Simulation summary

compound & symmetry & expt. & functional & conduction-band effective mass [m0] \\
\hline
BiF$_8$KSn$_2$ & P2/m, monoclinic & - & r2SCAN+rVV10 & 1.20 \\
ordered Mg$_{0.5}$Zn$_{0.5}$Te & R3m, rhombohedral & - & r2SCAN+rVV10 & 0.15 \\
monazite-type lanthanum arsenate & P2$_1$/c, monoclinic & - & r²SCAN & 0.59 \\
LaTc3O12 & R3c & - & r²SCAN & 9.00 \\
C$_{24}$H$_{32}$N$_6$NiO$_{12}$ & P-1, triclinic & - & r2SCAN+rVV10 & 13.00 \\
titanium oxyfluoride & P4/mmm, tetragonal & - & r²SCAN & 1.60 \\
Ca$_2$PaS$_4$ & Pbam, orthorhombic & - & r²SCAN & 4.80 \\
Fr2NaGaCl6 & Fm-3m & - & r2SCAN+rVV10 & 0.49 \\
NaBa2TcH6 & Fm-3m & - & r²SCAN & 1.30 \\
gallium antimonide & R-3m, rhombohedral & GaSb (phase not stated): electron mass 0.042 m_e (averaged effective mass) & r2SCAN+rVV10 & 0.17 \\
Cs$_2$F$_5$FeKO & I4mm, tetragonal & - & r2SCAN+U & 4.90 \\
C$_{15}$H$_6$F$_4$INO & P2$_1$, monoclinic & - & r2SCAN+rVV10 & 5.80 \\
YbCo4O8 & C2/m & - & r2SCAN+U & 37.00 \\
LaCl2F & C2/c & - & r²SCAN & 27.00 \\
AcAsO$_6$V & P312, trigonal & - & r2SCAN+U & 11.00 \\
AgMoO$_6$Ti & P1, triclinic & - & r²SCAN & 2.90 \\
nickel disulfide & R-3m, rhombohedral & - & r2SCAN+rVV10 & 0.47 \\
MnO$_8$P$_2$Rb & P-1, triclinic & - & r2SCAN+U & 3.00 \\
Br$_8$CsPb$_2$Pd & P-1, triclinic & - & r2SCAN+rVV10 & 5.00 \\
C$_{11}$H$_9$N$_3$ & P-1, triclinic & - & r2SCAN+rVV10 & 7.10 \\
FeLuO$_6$Po & P-31c, trigonal & - & r2SCAN+U & 0.70 \\
BiBr$_6$InNa$_2$ & R3, rhombohedral & - & r2SCAN+rVV10 & 1.50 \\
olivine-type GeNaO$_4$Tm & - & - & r²SCAN & 0.44 \\
C$_2$H$_6$Ag$_2$N$_{12}$ & C2/c, monoclinic & - & r2SCAN+rVV10 & 14.00 \\
AgCl$_4$Cs & C2/c, monoclinic & - & r2SCAN+rVV10 & 2.60 \\
V6O5F19 & P1 & - & r2SCAN+U+rVV10 & 9.30 \\
C$_{12}$H$_{14}$Br$_2$N$_2$O$_4$Zn & P-1, triclinic & - & r2SCAN+rVV10 & 28.00 \\
HPbS & P2$_1$/c, monoclinic & - & r2SCAN+rVV10 & 0.29 \\
Bi$_2$FeNiTi$_2$ & I-42d, tetragonal & - & r²SCAN & 1.60 \\
Ag2HgSCl2 & Cmc21 & - & r2SCAN+rVV10 & 0.36 \\
CaTbMo2O8 & I-4 & - & r2SCAN+U & 5.50 \\
MgO$_4$V$_2$ & P1, triclinic & - & r2SCAN+U & 18.00 \\